{"compound": "P63mc phase of ZnO incorporating 2.6×10²¹ Ti atoms per cm³ in place of 6.25% of its Zn atoms", "system": "neutral dopant superlattice, lattice fixed at the undoped r2SCAN value, Cs site, without SOC", "method": "LAK on r2SCAN geometries", "remark": "not checked against measurements; another form is close in energy, and other methods may prefer it", "projection of the CBM state onto Ti [%]": 2.0, "Ec(minority spin) − Ec(majority spin) [eV]": 0.023}